First-principles data

At the r2SCAN level, Ba6RhP (R-3) shows a ⟨V_Bader⟩(Ba) of 48.9 Å^3, a ⟨V_Bader⟩(Rh) of 58.4 Å^3 and a ⟨V_Bader⟩(P) of 46.5 Å^3.

According to r2SCAN, tetragonal LuPb2 (I4/mmm, #139) has a ⟨V_Bader⟩(Lu) of 18.7 Å^3 and a ⟨V_Bader⟩(Pb) of 32.6 Å^3.